## capture of a free electron by vapor-phase Ga(NCO)3 with dissociation to Ga(NCO)2⁻ + NCO
B2GP-PLYP-D3(BJ)//ωB97X-D3(BJ) results
remark: not checked against measurements
reaction threshold energy from thermochemistry at 0 K: 1.18 eV

## the gas-phase dissociative electron attachment e⁻ + SnF3I → SnF2I⁻ + F
CCSD(T)//ωB97X-D3(BJ) results
remark: not checked against measurements
reaction threshold energy from thermochemistry at 0 K: 0.61 eV

## electron-impact dissociative attachment of GaCl2(PH3) gas forming GaCl(PH3) and Cl⁻
CCSD(T)//ωB97X-D3(BJ) results
remark: not checked against measurements
reaction threshold energy from thermochemistry at 0 K: -1.25 eV

## the gas-phase ion-pair formation e⁻ + CH2ClBr → CH2Cl⁺ + Br⁻ + e⁻
B2GP-PLYP-D3(BJ)//ωB97X-D3(BJ) results
remark: not checked against measurements
reaction threshold energy from thermochemistry at 0 K: 8.11 eV

## the gas-phase dissociative ionization e⁻ + GeS → Ge⁺ + S + 2 e⁻
B2GP-PLYP-D3(BJ)//ωB97X-D3(BJ) results
remark: not checked against measurements
reaction threshold energy from thermochemistry at 0 K: 13.33 eV

## gas-phase dissociative ionization e⁻ + RuMeF3 → RuMeF2 + F⁺ + 2 e⁻
B2GP-PLYP-D3(BJ)//ωB97X-D3(BJ) results
remark: not checked against measurements; a ground state's spin is unsure
reaction threshold energy from thermochemistry at 0 K: 20.56 eV

## electron-impact ion-pair formation from gas-phase Pt(CO)2 producing Pt(CO)⁻ and CO⁺
PBE0-D3(BJ)//ωB97X-D3(BJ) results
remark: not checked against measurements
reaction threshold energy from thermochemistry at 0 K: 15.03 eV

## polar dissociation of an isolated InHFCl molecule to InHCl⁺ and F⁻ by electron impact
CCSD(T)//ωB97X-D3(BJ) results
remark: not checked against measurements
reaction threshold energy from thermochemistry at 0 K: 8.89 eV

## the gas-phase ion-pair formation e⁻ + SO2Cl → SOCl⁺ + O⁻ + e⁻
CCSD(T)//ωB97X-D3(BJ) results
remark: not checked against measurements
reaction threshold energy from thermochemistry at 0 K: 11.65 eV

## electron-impact dissociative attachment of SnH2(CO) gas forming SnH(CO) and H⁻
B2GP-PLYP-D3(BJ)//ωB97X-D3(BJ) results
remark: not checked against measurements
reaction threshold energy from thermochemistry at 0 K: 1.95 eV

## gas-phase dissociative ionization e⁻ + SiMe(CF3) → Si(CF3) + CH3⁺ + 2 e⁻
r²SCAN-D4//ωB97X-D3(BJ) results
remark: not checked against measurements
reaction threshold energy from thermochemistry at 0 K: 13.20 eV

## the gas-phase dissociative ionization e⁻ + HfCpH3 → HfH3 + Cp⁺ + 2 e⁻
PBE0-D3(BJ)//ωB97X-D3(BJ) results
remark: not checked against measurements
reaction threshold energy from thermochemistry at 0 K: 13.12 eV

## gas-phase dissociative electron attachment e⁻ + SnHEt2 → SnEt2 + H⁻
CCSD(T)//ωB97X-D3(BJ) results
remark: not checked against measurements
reaction threshold energy from thermochemistry at 0 K: 1.25 eV

## gas-phase ion-pair formation e⁻ + ZnMe(CF3) → Zn(CF3)⁻ + CH3⁺ + e⁻
r²SCAN-D4//ωB97X-D3(BJ) results
remark: not checked against measurements
reaction threshold energy from thermochemistry at 0 K: 11.47 eV

## gas-phase dissociative ionization e⁻ + ZrCl4(SMe2) → ZrCl3(SMe2) + Cl⁺ + 2 e⁻
B2GP-PLYP-D3(BJ)//ωB97X-D3(BJ) results
remark: not checked against measurements
reaction threshold energy from thermochemistry at 0 K: 17.69 eV

## gas-phase dissociative electron attachment e⁻ + Ru(PhEt)(cod) → Ru(cod)⁻ + PhEt, PhEt: ethylbenzene, cod: 1,5-cyclooctadiene
B2GP-PLYP-D3(BJ)//ωB97X-D3(BJ) results
remark: not checked against measurements
reaction threshold energy from thermochemistry at 0 K: 2.86 eV

## electron-impact dissociative attachment of SiCl2BrI gas forming SiCl2Br and I⁻
ωB97M-V//ωB97X-D3(BJ) results
remark: not checked against measurements
reaction threshold energy from thermochemistry at 0 K: 0.10 eV

## the gas-phase ion-pair formation e⁻ + AlHBr2 → AlBr2⁺ + H⁻ + e⁻
ωB97M-V//ωB97X-D3(BJ) results
remark: not checked against measurements
reaction threshold energy from thermochemistry at 0 K: 10.26 eV

## gas-phase dissociative electron attachment e⁻ + SiH(vinyl) → Si(vinyl) + H⁻
r²SCAN-D4//ωB97X-D3(BJ) results
remark: not checked against measurements
reaction threshold energy from thermochemistry at 0 K: 2.33 eV

## gas-phase dissociative ionization e⁻ + Si(nPr)F2 → SiF2 + nPr⁺ (rearranged) + 2 e⁻
ωB97M-V//ωB97X-D3(BJ) results
remark: not checked against measurements
reaction threshold energy from thermochemistry at 0 K: 8.55 eV

## the gas-phase dissociative electron attachment e⁻ + AlBr → Al + Br⁻
B2GP-PLYP-D3(BJ)//ωB97X-D3(BJ) results
remark: not checked against measurements
reaction threshold energy from thermochemistry at 0 K: 1.25 eV

## electron-induced dipolar dissociation (DD) of an isolated Fe(O2CH) molecule into Fe⁺ and [O2CH]⁻
B2GP-PLYP-D3(BJ)//ωB97X-D3(BJ) results
remark: not checked against measurements; a ground state's spin is unsure
reaction threshold energy from thermochemistry at 0 K: 8.01 eV

## gas-phase dissociative electron attachment e⁻ + InMe2(CH2tBu) → InMe(CH2tBu)⁻ + CH3
ωB97M-V//ωB97X-D3(BJ) results
remark: not checked against measurements
reaction threshold energy from thermochemistry at 0 K: 1.42 eV

## the gas-phase dissociative ionization e⁻ + GaCl3(OH2) → GaCl3 + H2O⁺ + 2 e⁻
r²SCAN-D4//ωB97X-D3(BJ) results
remark: not checked against measurements
reaction threshold energy from thermochemistry at 0 K: 13.18 eV